Computed values

one oxygen atom introduced into the amorphous Ta50N32O18 structure, mean over cells, without zero-point energy
functional: r²SCAN
remark: not checked against measurements; the glass itself settled at a site, which makes this unsure; a most stable site has a host atom moved to another place, and a lower one may have been missed; the chain of hops may not join up in DFT; exchange with the host's own atoms wasn't searched, and may be easier; for H in metallic glasses such barriers are mostly above the measured ones; a learned potential made the glass
diffusion barrier: 2.47 eV

amorphous In-Ga-Zn oxide (In:Ga:Zn = 5:1:6), O atom (bonded to 2 In and 2 Zn; 2.70 Å from the defect) at an O vacancy with one H 2.7 Å away (charge -1; as H on metal; the missing O was bonded to 1 In, 1 Ga and 1 Zn; the metals nearest to the vacant site are Ga at 1.6 Å, Zn at 1.7 Å, In at 2.3 Å, Zn at 3.2 Å and Zn at 3.7 Å)
functional: r²SCAN
remark: such values missed their lab check; a learned potential made the glass; it may ionize in a larger cell; metals trap two of the electrons, and in HSE06 such forms are almost never as stable as charge +1; the sign means little, as η is near 1
¹⁷O quadrupolar coupling constant C_Q: 3.11 MHz
quadrupole asymmetry parameter η: 0.93